Calculated properties

- β-Si₃N₄ (0001) surface without adsorbates, Si atom (in Cl2Si; bonded to 2 Cl, and to 3 N of the surface) of the adsorbed product of the step SiCl3* → SiCl2* + Cl* (earlier: Si2Cl6 dissociates at its bond to SiCl3; SiCl3 = trichlorosilyl), areal coverage of 0.67 per square nanometer: HSE06 ΔSCF on r²SCAN+rVV10 geometries (remark: its lab check passed, but had no case like this; the surface is metastable, as it has a lower form; the product may have lower forms) Si 2p3/2 binding energy (referenced to the vacuum level of the adsorbate-free surface, calibrated to one measured line) 109.19 eV, Si 2p3/2 binding energy shift relative to the substrate peak 2.38 eV